Pt$_{4}$SSe$_{7}$ in P3m1, no. 156, neutral H$_\text{i}$ defect, vs. pure elements, 36 atoms/cell
functional: BEEF-vdW
remark: doubtful: it includes the strain energy of another functional's geometry
formation energy: 0.93 eV

AgLiCl$_{2}$ in P$\bar{4}$m2, no. 115, neutral Ar$_\text{i}$ defect, vs. pure elements, 32 atoms/cell
functional: hybrid DFT (HSE06)
formation energy: 1.40 eV